First-principles data

When tetragonal SrY2Ru in P4/mmm is calculated with r²SCAN, the DOS(EF) is 0.16 per eV per atom and the bare Sommerfeld coefficient is 1.48 mJ/(mol K²).